Calculated properties

1. gaseous SiCl3(OPh), name: trichloro(phenoxy)silane: G0W0@ωB97X-D3(BJ)//ωB97X-D3(BJ) vertical ionization energy from occupied level 13 (counted from the HOMO, degenerate levels as one) 14.9 eV, vertical ionization energy from occupied level 14 (counted from the HOMO, degenerate levels as one) 15.0 eV, vertical ionization energy from occupied level 15 (counted from the HOMO, degenerate levels as one) 15.4 eV, vertical ionization energy from occupied level 16 (counted from the HOMO, degenerate levels as one) 15.6 eV, vertical ionization energy from occupied level 17 (counted from the HOMO, degenerate levels as one) 16.1 eV, vertical ionization energy from occupied level 18 (counted from the HOMO, degenerate levels as one) 16.6 eV
2. gaseous Zr(OEt)2, name: diethoxozirconium: G0W0@ωB97X-D3(BJ)//ωB97X-D3(BJ) (remark: not checked against measurements; a ground state's spin is unsure; spin-contaminated) vertical ionization energy from occupied level 13 (counted from the HOMO, degenerate levels as one) 29.9 eV, vertical ionization energy from occupied level 14 (counted from the HOMO, degenerate levels as one) 36.7 eV, vertical ionization energy from occupied level 15 (counted from the HOMO, degenerate levels as one) 37.1 eV
3. gaseous B(iPr)Cl2, name: dichloro(isopropyl)borane: G0W0@ωB97X-D3(BJ)//ωB97X-D3(BJ) vertical ionization energy from occupied level 13 (counted from the HOMO, degenerate levels as one) 20.0 eV
4. gaseous Si(SiH3)Cl2, name: dichloro(silyl)silicon: G0W0@ωB97X-D3(BJ)//ωB97X-D3(BJ) (remark: not checked against measurements) vertical ionization energy from occupied level 13 (counted from the HOMO, degenerate levels as one) 18.8 eV, vertical ionization energy from occupied level 14 (counted from the HOMO, degenerate levels as one) 25.2 eV, vertical ionization energy from occupied level 15 (counted from the HOMO, degenerate levels as one) 25.9 eV
5. gaseous Ru(EtCp)Me(CO)2, name: dicarbonyl(ethylcyclopentadienyl)(methyl)ruthenium: G0W0@ωB97X-D3(BJ)//ωB97X-D3(BJ) (remark: not checked against measurements) vertical ionization energy from occupied level 13 (counted from the HOMO, degenerate levels as one) 14.9 eV, vertical ionization energy from occupied level 14 (counted from the HOMO, degenerate levels as one) 15.1 eV, vertical ionization energy from occupied level 15 (counted from the HOMO, degenerate levels as one) 15.3 eV, vertical ionization energy from occupied level 16 (counted from the HOMO, degenerate levels as one) 15.4 eV, vertical ionization energy from occupied level 17 (counted from the HOMO, degenerate levels as one) 15.6 eV, vertical ionization energy from occupied level 18 (counted from the HOMO, degenerate levels as one) 15.7 eV
6. gaseous IrCl2(NH2), name: amidodichloroiridium: G0W0@ωB97X-D3(BJ)//ωB97X-D3(BJ) (remark: not checked against measurements) vertical ionization energy from occupied level 13 (counted from the HOMO, degenerate levels as one) 28.1 eV
7. gaseous IrO2I, name: iododioxoiridium: G0W0@ωB97X-D3(BJ)//ωB97X-D3(BJ) (remark: not checked against measurements) vertical ionization energy from occupied level 13 (counted from the HOMO, degenerate levels as one) 29.4 eV, vertical ionization energy from occupied level 14 (counted from the HOMO, degenerate levels as one) 31.1 eV
8. gaseous SiMe2(iBu), name: isobutyldimethylsilicon: G0W0@ωB97X-D3(BJ)//ωB97X-D3(BJ) (remark: not checked against measurements) vertical ionization energy from occupied level 13 (counted from the HOMO, degenerate levels as one) 15.1 eV, vertical ionization energy from occupied level 14 (counted from the HOMO, degenerate levels as one) 15.5 eV, vertical ionization energy from occupied level 15 (counted from the HOMO, degenerate levels as one) 16.0 eV, vertical ionization energy from occupied level 16 (counted from the HOMO, degenerate levels as one) 18.7 eV, vertical ionization energy from occupied level 17 (counted from the HOMO, degenerate levels as one) 21.9 eV, vertical ionization energy from occupied level 18 (counted from the HOMO, degenerate levels as one) 22.2 eV